Calculated properties

Crystal & Symmetry & System & Theory & Result & experiment \\
\hline
K$_{2}$H$_{2}$Se & C2/c & at the lattice parameters of K$_{2}$H$_{2}$Te & PBEsol+SOC & computed smallest direct gap 2.935 eV & - \\
BiSbGeO$_{5}$ & Cm & uniaxial ε_[001] = +2.4%, ε$_{⊥}$ = 0 & HSE06 hybrid DFT & computed smallest direct gap 3.529 eV; energy relative to the unstrained cell 3.073 meV/atom; uniaxial stress, positive in tension 2.759 GPa & - \\
CsNaMg2As2 & P4mm & - & PBE0 & computed smallest direct gap 2.093 eV; shear modulus (Hill average) 11.74 GPa; Young's modulus (Hill average) 29.71 GPa; elastic constant C11 64.93 GPa; elastic constant C12 2.96 GPa; elastic constant C13 10.64 GPa & - \\
Zr$_{3}$SSe$_{5}$ & P3m1 & at p = 4 GPa & evGW@r2SCAN & computed smallest direct gap 1.520 eV & - \\
MgCdSe2 & P21/m & - & evGW0@r2SCAN & computed smallest direct gap 2.168 eV & - \\
In3CuCl4 & I-42m & - & HSE06 hybrid DFT & computed smallest direct gap 2.876 eV; hole mass (harmonic mean over directions) 1.919 m_e & - \\
NaSe & C2/m & - & HSE06 hybrid DFT & computed smallest direct gap 1.762 eV & - \\
BaCF & C2/m & - & BEEF-vdW & computed smallest direct gap 3.569 eV & - \\
CsRb$_{2}$Au$_{3}$P$_{2}$ & R$\bar{3}$m & - & HSE06 hybrid DFT & computed smallest direct gap 1.798 eV; hole mass (harmonic mean over directions) 0.657 m_e & - \\
cinnabar (mercury sulfide) & P3$_{2}$21 & (10$\bar{1}$0) biaxial strain, ε = -3% & DD-r2SCANH & computed smallest direct gap 2.226 eV & unstrained HgS (hexagonal, P3121): band gap 2.0 eV (300 K) \\
CaZrN2 & R-3m & at 1.5 GPa & HSE06 hybrid DFT & computed smallest direct gap 2.140 eV & - \\
strontium oxide & P6$_{3}$/mmc & initialized in the wurtzite phase & HSE06 hybrid DFT & computed smallest direct gap 4.009 eV & SrO (NaCl type, Fm-3m): smallest direct gap 5.79 eV (single crystal, 2 K, direct gap at X point) \\
YCuSnSe$_{2}$S & Cc & (100) biaxial strain, ε = +1.2% & HSE06 hybrid DFT & computed smallest direct gap 2.236 eV & - \\
AuBiS$_{2}$ & R$\bar{3}$m & (0001) plane strained biaxially by +1.5%, remaining dimensions unchanged & GLLB-SC & computed smallest direct gap 2.683 eV & - \\
CuAu-type copper gallium diselenide & - & - & B3PW91 & computed smallest direct gap 1.220 eV & CuGaSe2 (chalcopyrite, I-42d): band gap 1.63 eV (298 K, one of two listed values) \\
Pb$_{2}$CdSSe$_{2}$ & Imm2 & - & PBE0 & computed smallest direct gap 2.279 eV & - \\
CsKPdC$_{2}$ & P3m1 & - & sX-LDA & computed smallest direct gap 2.724 eV; hole mass (harmonic mean over directions) 3.817 m_e & - \\
Sn$_{2}$HfSiO$_{6}$ & R3 & - & evGW0@r2SCAN & computed smallest direct gap 4.832 eV & - \\
CsTlSiCl5Br & Imm2 & - & HSE06 hybrid DFT & computed smallest direct gap 4.217 eV & - \\
ScInZnSe$_{3}$ & Cmcm & - & r2SCANh & computed smallest direct gap 2.043 eV & - \\
HfN2O6F2 & P-3m1 & - & HSE06+D3 & computed smallest direct gap 4.973 eV & - \\
SrCa$_{3}$O$_{4}$ & Pm$\bar{3}$m & (001) biaxial strain, ε = +1% & RS-DDH & computed smallest direct gap 5.966 eV & - \\
RbIBr2 & R-3m & - & HSE06 hybrid DFT & computed smallest direct gap 3.242 eV & - \\
BeAuVO$_{4}$ & I$\bar{4}$ & - & HISS+SOC & computed smallest direct gap 2.703 eV & - \\
CsGeTlCl$_{6}$ & P312 & - & mTASK & computed smallest direct gap 2.232 eV & - \\
ZnGa$_{2}$STe$_{2}$Se & P1 & (100) biaxial strain, ε = -1.6% & rev-vdW-DF2 & computed smallest direct gap 0.865 eV & - \\
Ca$_{2}$MgO$_{3}$ & Immm & - & CAM-B3LYP & computed smallest direct gap 9.105 eV & - \\
Al$_{4}$P$_{2}$AsSb & Amm2 & (001) biaxial strain, ε = -0.75% & HSE06 hybrid DFT & computed smallest direct gap 1.281 eV & - \\
K$_{2}$TlAsCl$_{6}$ & R3 & - & DFT-LDA & computed smallest direct gap 2.267 eV & - \\
ZnWN$_{2}$ & P6$_{3}$/mmc & (10$\bar{1}$0) biaxial strain, ε = -0.75% & MN12-SX & computed smallest direct gap 2.416 eV & - \\
K$_{2}$Tl$_{3}$InBr$_{6}$ & C2 & (001) plane strained biaxially by +1.5%, remaining dimensions unchanged & LAK & computed smallest direct gap 2.962 eV & - \\
SiBr$_{2}$Cl & C2/m & at p = 2 GPa & evGW@r2SCAN & computed smallest direct gap 7.328 eV & - \\